DFT results

## monoclinic HfO2 (space group P21/c), Sn on Hf's site next to W on Hf's site, charge 0, spin 1, about C1 symmetry, nucleus: Hf with 7 O at 2.04 to 2.25 Å, 3.41 Å from the atom with the most spin
PBEsol on HSE06 geometries results
net spin within the atom's Voronoi cell: 0.007 electrons